First-principles data

formula	space group	case	theory	remark	surface energy σ [J/m^2]
Sr5Ca2Mg4O5N4	R3m	(11-20) surface	r2SCAN	-	1.44
Bi3Ca2F20K3Sr2 (131)	Cmm2	-	r2SCAN	-	0.39
cesium platinum germanide (Cs2PtGe2)	Cmcm	(010) surface	r²SCAN+rVV10	perhaps lowered by a distortion	0.34
sodium zirconium nitride (NaZr2N3)	P-3m1	(0001) surface	r2SCAN	may be polar	1.98
As8Cs6Ga13Ge13 (111)	F-43m	-	r²SCAN+rVV10	-	0.55
silver tin telluride (Ag2SnTe3)	Imm2	(101) surface	r²SCAN+rVV10	-	0.40
tantalum carbide (Ta3C2)	P-3m1	(10-11) surface	r2SCAN	-	2.13
aluminum sulfide (Al2S3)	C2/m	(20-1) surface	r2SCAN	perhaps lowered by a distortion	0.25